Rb2ZrBr6 (space group Fm-3m) | r2SCAN+rVV10 | V/N 33.1 Å³ per atom
vacancy-ordered double perovskite Rb2HfCl6 (space group Fm-3m, #225) | DFT-HSE06 | calculated band-gap energy 5.41 eV
magnesium niobium nitride (Mg2NbN3) (space group Cmc2_1, #36) | DFT-r2SCAN | magnetization M 0.00 μB/atom
barium copper germanide (BaCu2Ge2) (space group I4/mmm, #139) | DFT-r2SCAN | E_f -0.34 eV atom⁻¹
AgIn2S3I (space group Cm, #8), start: r²SCAN | G0W0@r2SCAN | G0W0-corrected r2SCAN minimum direct band gap 1.94 eV | difference between the direct and fundamental band gaps (G0W0 from r2SCAN) 0.00 eV
lutetium indium selenide (LuInSe2) (space group R-3m, #166) | DD-r2SCANH with spin-orbit coupling | Eg^dir − Eg (DD-r2SCANH) 1.25 eV
Ti2Rh5Al (space group Pbam) | DFT-r2SCAN | E_f -0.91 eV atom⁻¹
chalcopyrite AgAlS2 (space group I-42d, #122) | DFT-HSE06 | calculated band-gap energy 3.16 eV; vs lab value: band gap 3.13 eV (chalcopyrite)
Ca2AsBr (space group R-3m, #166) | r2SCAN+rVV10 | calculated band-gap energy 1.71 eV
cesium hafnium chloride (Cs2HfCl6) (space group Fm-3m, #225) | r2SCAN+rVV10 | ρ 4.00 g/cm^3 | E_compound − E_competing phases -76 meV atom⁻¹ | crystal binding energy relative to isolated atoms 4.20 eV atom⁻¹; vs lab value: density 3.9 g/cm³ (single crystal)
SrCu2Sn2 (space group I4/mmm) | DFT-r2SCAN | V/N 22.5 Å³ per atom
chalcopyrite CuAlSe2 | DFT-r2SCAN | E_f -0.75 eV atom⁻¹
yttrium indium selenide (YInSe2) (space group R-3m, #166) | r2SCAN+rVV10 | calculated band-gap energy 0.87 eV
Sr2PI (space group R-3m, #166) | r2SCAN+rVV10 | V/N 34.1 Å³ per atom
magnesium indium sulfide (MgIn2S4) (space group I-42m, #121) | DD-RSH-CAM with spin-orbit coupling | calculated DD-RSH-CAM minimum direct gap minus fundamental gap 0.00 eV
chalcopyrite CuGaS2 | DFT-r2SCAN | ρ 4.41 g/cm^3 | E_compound − E_competing phases -68 meV atom⁻¹ | crystal binding energy relative to isolated atoms 3.87 eV atom⁻¹; vs lab value: density 4.29 g/cm³ (chalcopyrite)
calcium bismuth chloride (Ca2BiCl) (space group R-3m, #166), gap: HSE06, wavelength: 589, thickness: 500 | r2SCAN+rVV10 with independent particles and HSE06's gap, where absorption reaches 1 per μm | E(α = 1 μm⁻¹) 1.10 eV
barium bismuth iodide (Ba2BiI) (space group R-3m, #166) | r2SCAN+rVV10 | ρ 5.50 g/cm^3 | E_compound − E_competing phases -15 meV atom⁻¹ | crystal binding energy relative to isolated atoms 3.70 eV atom⁻¹
Zn2SnS4 (space group I-42m) | DFT-r2SCAN | r2SCAN-calculated ε_inf 5.67
Sr2SbI (space group R-3m, #166) | r2SCAN+rVV10 | ρ 4.48 g/cm^3 | E_compound − E_competing phases 9 meV atom⁻¹ | crystal binding energy relative to isolated atoms 3.61 eV atom⁻¹
hexagonal Mn5Si3 (space group P6_3/mcm, #193) | DFT-r2SCAN | bulk modulus B 147 GPa
chalcopyrite AgGaS2 | DFT-r2SCAN | r2SCAN-calculated ε_inf 6.27; vs lab value: electronic permittivity 5.7 (chalcopyrite)
scandium indium selenide (ScInSe2) (space group R-3m, #166) | r2SCAN+rVV10 | V/N 25.0 Å³ per atom
scandium indium sulfide (ScInS2) (space group R-3m, #166) | DFT-r2SCAN | r2SCAN-calculated ε_inf 9.79
Ag2ZnI4 (space group I-42m) | DD-RSH-CAM with spin-orbit coupling | calculated band-gap energy 4.08 eV
chalcopyrite AgAlSe2 | DFT-r2SCAN | ρ 4.94 g/cm^3 | E_compound − E_competing phases -49 meV atom⁻¹ | crystal binding energy relative to isolated atoms 3.62 eV atom⁻¹; vs lab value: density 5.07 g/cm³ (chalcopyrite, X-ray)